Simulation summary

When La2O2BrI (#99) is calculated with r²SCAN+D3(BJ), the frequency of the lowest Γ-point optical mode (negative values denote imaginary frequencies) is 74.03 cm⁻¹, the orientation-averaged phonon thermal conductivity at 300 K is 4.960 W m⁻¹ K⁻¹, the lattice thermal conductivity κ_⊥ (normal to c) at 300 K is 6.802 W m⁻¹ K⁻¹, the lattice thermal conductivity parallel to c (300 K) is 1.276 W m⁻¹ K⁻¹ and the average lattice thermal conductivity of the isotopically pure crystal at 300 K is 4.981 W m⁻¹ K⁻¹. When ScAu5 (#123) is calculated with PBEsol, the bulk modulus K is 149 GPa.